Simulation summary

amorphous SiO2 with 4.1 OH per 100 Å² of surface, reaction O-[C3H9Si]* + Ta(NMe2)5 → O-Ta(NMe2)4* + [C3H9Si]NMe2 (Ta(NMe2)5 = pentakis(dimethylamido)tantalum) at a full inhibitor layer of (dimethylamino)trimethylsilane (bound by SiMe3(NMe2) + H* → SiC3H9* + C2H7N; 2.8 per nm²), 1.45 nm² slab cell, gas phase at 10 Pa / transition-state theory on optB88-vdW//r²SCAN+rVV10 (remark: not checked against measurements; from a constrained structure, not a true saddle; one patch of a glass that a learned potential made; the slab has a lower form; with estimated vibrations) / log10[k(250 °C)/s⁻¹] for the adsorbed precursor state reacting: -21.2